We ran r²SCAN+U on VO (Pmmn) and found that its incompressibility is 180 GPa.
We ran r²SCAN+rVV10 on NaSbI4 (P2/c) and found that its incompressibility is 18 GPa.
When Nd<sub>2</sub>MnGa<sub>6</sub> (Fm-3m) is calculated with r2SCAN meta-GGA, the incompressibility is 76 GPa.
We ran r²SCAN+rVV10 on SrLa2Al2O7 (Cmmm) and found that its incompressibility is 182 GPa. Measurements on SrLa2Al2O7 (I4/mmm) find a bulk modulus of 137 GPa.
We ran r2SCAN meta-GGA on YCo<sub>2</sub>Si (Cmcm) and found that its incompressibility is 134 GPa.
When SbTe (P-3m1) is calculated with r²SCAN+rVV10, the incompressibility is 33 GPa.
When AgMg<sub>2</sub>GaTe<sub>4</sub> (I-4) is calculated with r²SCAN+rVV10, the incompressibility is 43 GPa.
We ran r2SCAN meta-GGA on Ti2AlB6 (P6/mmm) and found that its incompressibility is 234 GPa.
We ran r2SCAN meta-GGA on Li<sub>3</sub>CaGa<sub>2</sub> (C2/m) and found that its incompressibility is 32 GPa.
We ran r2SCAN meta-GGA on Al3O3N (R-3m) and found that its incompressibility is 234 GPa.
When Al<sub>11</sub>O<sub>15</sub>N (P1) is calculated with r2SCAN meta-GGA, the incompressibility is 220 GPa.
When Ga2SiSe (I-42d) is calculated with r2SCAN meta-GGA, the incompressibility is 64 GPa.
We ran r²SCAN+rVV10 on CuGeAsTe (Pmn2<sub>1</sub>) and found that its incompressibility is 66 GPa.
We ran r2SCAN meta-GGA on CaTeF<sub>6</sub> (Fm-3m) and found that its incompressibility is 57 GPa.
When Rb<sub>2</sub>Sr<sub>3</sub>I<sub>8</sub> (C2/m) is calculated with r2SCAN meta-GGA, the incompressibility is 10 GPa.
When ErNi3Si (#107) is calculated with r2SCAN meta-GGA, the incompressibility is 154 GPa.
We ran r2SCAN meta-GGA on MnFe<sub>2</sub>B<sub>4</sub> (Immm) and found that its incompressibility is 233 GPa.
When MgFe<sub>4</sub>Al (F-43m) is calculated with r2SCAN meta-GGA, the incompressibility is 111 GPa.
When Mg4Cu (I4/m) is calculated with r2SCAN meta-GGA, the incompressibility is 48 GPa.
When 6H-BaTcO3 (P63/mmc) (no spin) is calculated with r2SCAN meta-GGA, the incompressibility is 160 GPa.
When Y2Ni7 (R-3m) is calculated with r2SCAN meta-GGA, the incompressibility is 150 GPa.
When Mn<sub>2</sub>CoB<sub>2</sub> (Cmmm) is calculated with r2SCAN meta-GGA, the incompressibility is 220 GPa.
When barite-type cesium perchlorate is calculated with r2SCAN meta-GGA, the incompressibility is 15 GPa. In experiments on it, the bulk modulus is 15 GPa.
We ran r²SCAN+U on gamma-Fe<sub>2</sub>WO<sub>6</sub> and found that its incompressibility is 206 GPa.
We ran r2SCAN meta-GGA on Sr<sub>2</sub>O(CN<sub>2</sub>) (R-3m) and found that its incompressibility is 75 GPa.
When Sr2AgPb2FeO6 (Pnc2) is calculated with r²SCAN+U, the incompressibility is 80 GPa.
When Ca3Ni2O7 (Cmc21) is calculated with r2SCAN meta-GGA, the incompressibility is 155 GPa.
We ran r2SCAN meta-GGA on antifluorite rubidium selenide (Fm-3m) and found that its incompressibility is 15 GPa.
We ran GGA-PBEsol on FeB2 (Pnma) and found that its incompressibility is 333 GPa.
When BaBeSiO4 (Cm) is calculated with r2SCAN meta-GGA, the incompressibility is 96 GPa.
We ran r2SCAN meta-GGA on Ti4TaC4 (I4/m) and found that its incompressibility is 227 GPa.
We ran r²SCAN+rVV10 on Nb<sub>2</sub>CuSi<sub>2</sub> (P4/mbm) and found that its incompressibility is 188 GPa.